DFT results

PBEsol gives rhombohedral Li2PBiO6 (space group R3) a D_calc of 5.655 g/cm^3, a nearest-neighbor distance averaged over all atoms of 1.830 Å, a lattice constant a of 5.064 Å, a c lattice constant of 13.87 Å and an average distance from the P site to its 6 nearest neighbors of 1.737 Å.